Relaxed structures from a DFT study of NO adsorbed on bare monoclinic HfO2(001)

They can include metastable forms and reference structures, such as a clean host or a free molecule. Learned potentials proposed many of the starting structures, and made any amorphous part.

A slab (Hf32NO65, net moment 1 μB), relaxed in r2SCAN+rVV10 with the first 24 atoms held:
98
Lattice="10.179 0 0 0 10.3684 0 0 0 27" pbc="T T F"
O 4.043 3.686 5
O 9.132 3.686 5
O 4.043 8.87 5
O 9.132 8.87 5
O 1.29 1.035 5.263
O 6.38 1.035 5.263
O 1.29 6.219 5.263
O 6.38 6.219 5.263
Hf 2.806 4.949 5.895
Hf 7.896 4.949 5.895
Hf 2.806 10.133 5.895
Hf 7.896 10.133 5.895
Hf 0.106 2.399 6.099
Hf 5.196 2.399 6.099
Hf 0.106 7.583 6.099
Hf 5.196 7.583 6.099
O 1.55 3.67 6.667
O 6.64 3.67 6.667
O 1.55 8.854 6.667
O 6.64 8.854 6.667
O 3.633 1.3 6.998
O 8.723 1.3 6.998
O 3.633 6.484 6.998
O 8.723 6.484 6.998
O 3.927 3.959 7.586
O 9.012 3.971 7.595
O 9.012 9.147 7.611
O 3.928 9.155 7.574
O 0.878 1.584 7.994
O 5.965 1.6 7.985
O 0.881 6.772 7.971
O 5.969 6.78 7.974
Hf 2.463 2.814 8.472
Hf 7.552 2.813 8.472
Hf 2.473 7.986 8.454
Hf 7.548 7.996 8.483
Hf 4.737 0.241 8.813
Hf 9.843 0.226 8.837
Hf 4.764 5.407 8.808
Hf 9.82 5.439 8.812
O 1.208 4.173 9.29
O 6.318 4.152 9.314
O 1.198 9.3 9.334
O 6.331 9.382 9.29
O 3.183 1.311 9.735
O 8.291 1.32 9.735
O 3.216 6.491 9.698
O 8.281 6.498 9.713
O 3.6 9.043 10.13
O 3.566 3.84 10.187
O 8.669 3.867 10.213
O 8.69 9.057 10.258
O 5.591 6.203 10.602
O 0.492 6.252 10.634
O 0.46 0.995 10.676
O 5.544 1.024 10.656
Hf 2.038 4.942 11.08
Hf 7.142 4.974 11.132
Hf 2.049 10.085 11.127
Hf 7.136 10.163 11.111
Hf 4.374 7.593 11.403
Hf 4.264 2.342 11.495
Hf 9.415 2.386 11.46
Hf 9.489 7.604 11.525
O 0.768 3.644 11.946
O 5.987 8.748 11.901
O 5.776 3.701 11.99
O 0.831 8.848 12.134
O 2.876 6.427 12.282
O 8.001 6.461 12.326
O 2.786 1.168 12.367
O 7.859 1.318 12.357
O 3.309 8.996 12.747
O 3.109 3.87 12.856
O 8.168 3.951 12.918
O 8.23 9.171 13.044
O 5.275 6.701 13.21
O 5.118 1.542 13.309
O 0.053 1.597 13.318
O 0.193 6.724 13.323
Hf 6.594 2.814 13.792
Hf 1.946 7.682 13.753
Hf 6.642 8.036 13.841
Hf 1.505 2.888 13.867
Hf 4.161 5.256 13.932
Hf 9.022 5.487 14.043
Hf 3.791 0.227 14.102
Hf 8.848 0.449 14.092
O 5.422 9.385 14.629
O 0.297 4.207 14.711
O 5.556 4.146 14.782
O 2.737 1.747 14.922
O 2.887 6.355 14.903
O 7.783 6.745 14.934
O 7.663 1.638 15.014
O 2.194 9.357 15.072
N 0.873 8.948 15.27
O 0.019 9.92 15.371

A slab (Hf32NO65, net moment 1 μB), relaxed in r2SCAN+rVV10 with the first 24 atoms held:
98
Lattice="10.179 0 0 0 10.3684 0 0 0 27" pbc="T T F"
O 4.043 3.686 5
O 9.132 3.686 5
O 4.043 8.87 5
O 9.132 8.87 5
O 1.29 1.035 5.263
O 6.38 1.035 5.263
O 1.29 6.219 5.263
O 6.38 6.219 5.263
Hf 2.806 4.949 5.895
Hf 7.896 4.949 5.895
Hf 2.806 10.133 5.895
Hf 7.896 10.133 5.895
Hf 0.106 2.399 6.099
Hf 5.196 2.399 6.099
Hf 0.106 7.583 6.099
Hf 5.196 7.583 6.099
O 1.55 3.67 6.667
O 6.64 3.67 6.667
O 1.55 8.854 6.667
O 6.64 8.854 6.667
O 3.633 1.3 6.998
O 8.723 1.3 6.998
O 3.633 6.484 6.998
O 8.723 6.484 6.998
O 3.925 3.961 7.59
O 9.014 3.971 7.596
O 9.016 9.149 7.6
O 3.929 9.153 7.572
O 0.874 1.595 7.994
O 5.964 1.602 7.985
O 0.875 6.778 7.982
O 5.964 6.783 7.983
Hf 2.462 2.818 8.477
Hf 7.555 2.811 8.47
Hf 2.472 7.991 8.456
Hf 7.555 7.993 8.473
Hf 4.74 0.238 8.808
Hf 9.839 0.231 8.829
Hf 4.758 5.408 8.816
Hf 9.825 5.432 8.821
O 1.22 4.181 9.296
O 6.324 4.162 9.3
O 1.216 9.331 9.306
O 6.334 9.379 9.275
O 3.187 1.31 9.732
O 8.288 1.32 9.734
O 3.201 6.49 9.717
O 8.28 6.499 9.719
O 3.601 9.038 10.136
O 3.575 3.842 10.198
O 8.676 3.86 10.213
O 8.689 9.05 10.227
O 5.563 6.178 10.629
O 0.461 1.001 10.669
O 5.543 1.006 10.652
O 0.47 6.221 10.658
Hf 2.046 4.952 11.099
Hf 7.137 4.959 11.126
Hf 2.062 10.111 11.108
Hf 7.128 10.136 11.101
Hf 4.335 7.578 11.422
Hf 4.29 2.343 11.493
Hf 9.417 2.383 11.464
Hf 9.457 7.595 11.508
O 0.792 3.615 11.941
O 5.964 8.723 11.886
O 5.842 3.637 11.964
O 0.841 8.822 12.04
O 7.98 6.433 12.333
O 2.813 6.469 12.326
O 2.801 1.192 12.369
O 7.901 1.264 12.354
O 3.286 9.025 12.768
O 3.126 3.912 12.866
O 8.198 3.919 12.927
O 8.223 9.12 12.964
O 5.235 6.691 13.229
O 5.165 1.536 13.294
O 0.09 1.551 13.333
O 0.15 6.775 13.346
Hf 6.607 2.814 13.814
Hf 1.835 7.817 13.77
Hf 6.652 7.992 13.817
Hf 1.544 2.86 13.853
Hf 8.886 0.374 14.032
Hf 4.069 5.327 14
Hf 9.035 5.468 14.042
Hf 3.849 0.224 14.105
O 5.475 9.37 14.612
O 0.344 4.206 14.684
O 5.513 4.157 14.744
O 0.136 9.287 14.819
O 2.815 1.77 14.911
O 2.802 6.495 14.923
O 7.774 6.703 14.933
O 7.713 1.578 14.98
O 2.271 9.438 15.135
N 1.069 9.967 15.568
